{"compound": "C3H5N5O3Zn", "space_group": "Cc", "method": "r2SCAN+rVV10", "average Bader volume of Zn [Å^3]": 11.6, "average Bader volume of C [Å^3]": 4.2, "average Bader volume of O [Å^3]": 16.5, "average Bader volume of N [Å^3]": 13.5, "average Bader volume of H [Å^3]": 2.8}
{"compound": "rhombohedral Y8ZnSe4S3", "space_group": "R-3m", "method": "r2SCAN", "shear modulus μ [GPa]": 45.4, "elastic modulus (E) [GPa]": 115, "Poisson ratio (ν)": 0.26, "mass density [g/cm³]": 5.35, "K [GPa]": 80.4, "universal elastic anisotropy index": 1.2}
{"compound": "hexagonal Mn4OF6", "space_group": "P63mc", "method": "r2SCAN+U", "average Bader volume of Mn [Å^3]": 10.2, "average Bader volume of O [Å^3]": 11.2, "average Bader volume of F [Å^3]": 12.7}
{"compound": "NiMn5(PO4)6", "space_group": "R3", "method": "r2SCAN+U", "average Bader volume of Ni [Å^3]": 8.5, "average Bader volume of Mn [Å^3]": 8.5, "average Bader volume of P [Å^3]": 2.8, "average Bader volume of O [Å^3]": 14.7}
{"compound": "tetragonal Ca2Rh5ZnAs2", "space_group": "P4/mbm", "method": "r2SCAN", "perceptual lightness L*": 78, "color coordinate a*": 0.00, "CIELAB yellow-blue coordinate b*": 9, "C*ab": 9}
{"compound": "monoclinic NdYBr3", "space_group": "C2/m", "method": "r2SCAN+rVV10 shifted to the HSE06 gap", "refractive index for 589 nm light polarised at an angle of 45° to the a-axis": 2.08, "refractive index at 589 nm at 16° to the c axis": 2.33, "index of refraction along b at a wavelength of 589 nm": 2.64}
{"compound": "hexagonal TiAgAl6", "space_group": "P-6m2", "method": "r2SCAN", "optical dielectric constant (real part, 633 nm)": -4.6, "imaginary relative permittivity (2nk) at 633 nm": 35}
{"compound": "rhombohedral Mg3MnBr8", "space_group": "R-3m", "method": "r2SCAN+U+rVV10 shifted to the HSE06 gap", "real part of the refractive index at 589 nm with the electric field perpendicular to c": 1.90, "c-axis refractive index at 589 nm": 1.86}
{"compound": "HfPdCuAl", "space_group": "F-43m", "method": "r2SCAN", "optical dielectric constant (real part, 633 nm)": -5.1, "imaginary relative permittivity (2nk) at 633 nm": 15}
{"compound": "RbLaCuO3", "space_group": "C2/m", "method": "r2SCAN+U", "computed electronic band gap [eV]": 1.74}
{"compound": "SrRh3Ga2", "space_group": "P6/mmm", "method": "r2SCAN", "interband imaginary permittivity ε″ at 3 eV": 7.1, "interband imaginary permittivity ε″ at 5 eV": 5.5}
{"compound": "Ca2RuGa2", "space_group": "Immm", "method": "r2SCAN", "bare Drude plasma energy [eV]": 4.19, "smallest principal value of unscreened ħω_p [eV]": 2.67, "lowest plasmon energy ħω_pl [eV]": 13.47, "plasmonic quality factor −ε1/ε2 at 633 nm": 0.39, "solar absorptance αs (opaque) [%]": 44, "visible light transmission (VLT) through a 10 nm film [%]": 34}
{"compound": "CrMnIrGa", "space_group": "F-43m", "method": "r2SCAN", "interband imaginary permittivity ε″ at 3 eV": 15, "interband imaginary permittivity ε″ at 5 eV": 10}
{"compound": "triclinic KTlGeSeS2", "space_group": "P-1", "method": "HSE06", "computed minimum vertical gap between the valence and conduction bands [eV]": 2.69, "computed SOC-corrected band gap [eV]": 2.31, "computed direct gap Eg,dir with spin-orbit coupling included [eV]": 2.58}
{"compound": "orthorhombic NaCeP2O7", "space_group": "Pnma", "method": "r2SCAN+U", "formation energy [eV atom⁻¹]": -2.97}
{"compound": "triclinic C15H15N3O5", "space_group": "P-1", "method": "r2SCAN+rVV10", "computed minimum vertical gap between the valence and conduction bands [eV]": 3.18}